Calculated properties

crystal, symmetry, system, functional, remark, result
Li2H2OS, Pm, -, LDA, doubtful, hole effective mass m_h* harmonically averaged over directions 0.680 mₑ
WMo3O12, Pm, +3.6% shear strain between [100] and [001], PBE, -, hole effective mass m_h* harmonically averaged over directions 1.799 mₑ
ordered WSe1.75S0.25, Cm, -, PBE+D3(BJ), -, hole effective mass m_h* harmonically averaged over directions 0.819 mₑ
SnSi3O8, C2, -, PBE, -, hole effective mass m_h* harmonically averaged over directions 3.458 mₑ
KTaS3, R3c, -, PBE, doubtful, hole effective mass m_h* harmonically averaged over directions 0.811 mₑ
TaSbO5, Cmmm, -, PBE, -, hole effective mass m_h* harmonically averaged over directions 2.306 mₑ; E − E(Cmcm ordering) 12.02 meV atom⁻¹
In3AlGa2N6, P31m, -, PBE, -, hole effective mass m_h* harmonically averaged over directions 0.285 mₑ
ordered WS1.5Se0.5, Cm, 1 GPa, GFN1-xTB (tight binding), -, hole effective mass m_h* harmonically averaged over directions 0.592 mₑ
YSc2GaN4, Cm, at 4 GPa, PBE, -, hole effective mass m_h* harmonically averaged over directions 0.520 mₑ
Sr3AsSb, Pm-3m, 2 GPa, revTPSS, -, hole effective mass m_h* harmonically averaged over directions 0.110 mₑ
ordered Mg0.5Zn0.5Br2, Cmmm, -, RPBE, -, hole effective mass m_h* harmonically averaged over directions 1.609 mₑ
2H-MoTe2, P63/mmc, +1.2% uniaxial strain along [1-100], rVV10, -, hole effective mass m_h* harmonically averaged over directions 1.358 mₑ; E(ε) − E(0) 1.187 meV atom⁻¹; uniaxial stress σ (positive in tension) 1.187 GPa
ordered InGa0.5Al0.5O3, Cm, applied [001]–[010] shear of +2.25%, PBEsol, doubtful, hole effective mass m_h* harmonically averaged over directions 1.957 mₑ
Al3PAsSb, P3m1, -, PBEsol, -, hole effective mass m_h* harmonically averaged over directions 0.248 mₑ; isotropic shear modulus μ (Hill approximation) 36.37 GPa; Hill-averaged Young's modulus 92.55 GPa; elastic stiffness coefficient c11 122.2 GPa; elastic stiffness coefficient c12 42.37 GPa
ScAlO3, R3c, -, PBEsol, -, hole effective mass m_h* harmonically averaged over directions 1.070 mₑ
matlockite-type SrFBr, -, applied [001]–[110] shear of +3.6%, PBEsol, -, hole effective mass m_h* harmonically averaged over directions 1.215 mₑ; E(ε) − E(0) 2.426 meV atom⁻¹; shear stress σ_s 1.015 GPa
ordered Bi2S1.5Te1.5, R3m, -, PBE+D3(BJ), doubtful: the gap is so narrow that the bands may be inverted, hole effective mass m_h* harmonically averaged over directions 0.437 mₑ
KScHg2F8, Cm, -, WC, -, hole effective mass m_h* harmonically averaged over directions 2.748 mₑ
AsI3, R-3, -, r2SCAN, -, hole effective mass m_h* harmonically averaged over directions 1.320 mₑ
ordered Mg2Zr0.5Hf0.5O4, C2/m, -, PBE, -, hole effective mass m_h* harmonically averaged over directions 1.850 mₑ
AlGaP2, P-4m2, "-3% biaxial strain in the (001) plane, other dimensions held", PBEsol, -, hole effective mass m_h* harmonically averaged over directions 0.297 mₑ; E(ε) − E(0) 24.13 meV atom⁻¹; half-trace of the in-plane stress tensor (compression negative) -6.641 GPa
PbBi2TiO6, Pmm2, -, TPSS, -, hole effective mass m_h* harmonically averaged over directions 1.120 mₑ
GeHf5N8, I-4, -, PBEsol, -, hole effective mass m_h* harmonically averaged over directions 1.598 mₑ
Li3In2CoO6, C2/m, -, r2SCAN, doubtful, hole effective mass m_h* harmonically averaged over directions 5.376 mₑ
ordered RuGe0.25Si0.75, R3, -, rSCAN, doubtful: the gap is so narrow that the bands may be inverted, hole effective mass m_h* harmonically averaged over directions 1.411 mₑ
LaBiAl2O6, Imm2, -, r²SCAN+rVV10, -, hole effective mass m_h* harmonically averaged over directions 1.394 mₑ
tetragonal BaTiO3, P4mm, same cell size and shape as PbTiO3, PBE, doubtful: it relaxed to a cell whose proportions differ from the given one's by over 8%, hole effective mass m_h* harmonically averaged over directions 1.411 mₑ
Na3CoO3, I-43m, -0.75% uniaxial strain along [001], PBE, doubtful, hole effective mass m_h* harmonically averaged over directions 2.440 mₑ
Li6TeO6, R-3, ε_biax = +2.4% in the (0001) plane, PBEsol, doubtful, hole effective mass m_h* harmonically averaged over directions 6.391 mₑ
Sr3PCl3, Pm-3m, -, PBEsol, -, hole effective mass m_h* harmonically averaged over directions 0.386 mₑ; isotropic shear modulus μ (Hill approximation) 23.57 GPa; Hill-averaged Young's modulus 58.41 GPa; elastic stiffness coefficient c11 91.27 GPa; elastic stiffness coefficient c12 10.31 GPa
calomel (HgCl), -, ε_biax = +1% in the (100) plane, r²SCAN+D3(BJ), doubtful, hole effective mass m_h* harmonically averaged over directions 1.410 mₑ
TiSiO4, P2, ε_biax = +1.2% in the (001) plane, revTPSS, doubtful, hole effective mass m_h* harmonically averaged over directions 2.056 mₑ